r²SCAN run on Ti2MoRuN4 (P-6m2) finished: enthalpy of formation = -0.8 eV per atom
HSE run on ordered PbHf0.5Zr0.5F6 (C222) finished: mean atomic volume = 14 Å³ per atom
GGA-PBEsol run on NiAu7 (I4/mmm) finished: elastic tensor component C33 = 206.3 GPa, elastic tensor component C44 = 37.08 GPa, Voigt-Reuss-Hill Poisson ratio ν_VRH = 0.421, polycrystalline longitudinal sound velocity = 3.457 km s⁻¹, transverse elastic wave velocity in the polycrystal = 1.276 km s⁻¹, Debye temperature from elastic wave velocities = 170.3 K
r2SCAN+rVV10 run on MnCoNi2 (Pmmm), -1.5% biaxial strain in the (001) plane finished: density of states within about 0.4 eV of the Fermi energy = 0.882 states/eV per atom, maximum spin magnetic moment on a single atom = 3.434 μB
PET-OMat-S (machine-learned potential) run on Na2BaPb2Te4 (C2/m) finished: mean atomic volume = 40 Å³ per atom
HSE run on ordered AgCd0.5Mg1.5GaS4 (P1), 8 GPa finished: computed E_g (direct) = 3.473 eV
GGA-PBEsol run on CsKH2Cl4 (I422) (remark: without LO-TO splitting) finished: ω_max(Γ) = 993 cm⁻¹
PBEsol+DMFT run on Cr4Al3 (I4/mmm), +0.8% biaxial strain in the (001) plane finished: largest long-lived d-shell local moment in the paramagnetic state = 0.690 μB, max. instantaneous d moment = 2.174 μB, quasiparticle mass enhancement = 1.619
r2SCAN+D3(BJ)-ATM run on Sc3Ga2Al2N7 (R3m) finished: directionally averaged hole effective mass (harmonic mean) = 0.611 m_e
HSE run on TaCu2 (Immm), in the VCu2 lattice finished: computed E_gap = 0.0 eV
PET-OMat-S (machine-learned potential) run on Nb3Mn5Co3Ga (P3m1) (remark: without LO-TO splitting) finished: ω_max(Γ) = 348 cm⁻¹
vdW-DF-cx run on tetragonal CHN (I4mm) (remark: without LO-TO splitting) finished: ω_max(Γ) = 2884 cm⁻¹
WC run on BaSrCdLaTe4 (Imma), Imma order with 100% unlike pairs (remark: doubtful: it includes the strain energy of another functional's geometry) finished: enthalpy of formation = -1.3 eV per atom
GGA-PBEsol run on ordered In0.5Al3.5NP3 (Pmm2) finished: mean atomic volume = 18 Å³ per atom
rev-vdW-DF2 run on WNbSeTe3 (P3m1) finished: mean atomic volume = 25 Å³ per atom
r2SCAN-L run on Hf2TaCoSi4 (Pmm2) finished: density of states within about 0.2 eV of the Fermi energy = 0.497 states/eV per atom
revTPSS run on Pb2Cd2SnSe5 (P-1), at 4 GPa finished: effective mass of electrons = 0.29 m_e
DFT-LDA run on 1T-SiTe2 (P-3m1), -2.4% uniaxial strain along [1-100] finished: mean atomic volume = 26 Å³ per atom
MACE-MPA-0 (machine-learned potential) run on SrSbS4 (P-1) (remark: doubtful: it relaxed to a cell whose proportions differ from the given one's by over 8%; without LO-TO splitting) finished: ω_max(Γ) = 429 cm⁻¹
SevenNet-0 (machine-learned potential) run on ordered Mg0.4Cd0.2Zn0.4Se (I-4m2) finished: mean atomic volume = 26 Å³ per atom
SevenNet-l3i5 (machine-learned potential) run on BaAl2Zr2O8 (P-3) finished: mean atomic volume = 18 Å³ per atom
r²SCAN run on ordered Ga0.5Al0.5Sb0.625As0.375 (P3m1), ε_biax = -0.75% in the (11-20) plane finished: lattice strain Δd/d_0 of the (11-20) planes = 0.488 %
GGA-PBEsol run on CoRuAs2 (P2_1/m), in the CoRuP2 lattice finished: density of states within about 0.2 eV of the Fermi energy = 0.390 states/eV per atom
DFT-LDA run on Cs2NbVS4 (P-6m2) finished: Hill-averaged shear modulus G_H = 51.36 GPa, isotropic Young's modulus in the Voigt–Reuss–Hill (VRH) scheme = 127.7 GPa, elastic tensor component C11 = 144.6 GPa, elastic tensor component C12 = 54.95 GPa, elastic tensor component C13 = 38.88 GPa, elastic tensor component C33 = 193.3 GPa